Computed values

formula	symmetry	theory	remark	energy of mixing from CdO and MgO in the F-43m structure [meV/atom]
MgCdO2	P-4m2	r2SCAN	doubtful: it includes the strain energy of another functional's geometry	6.613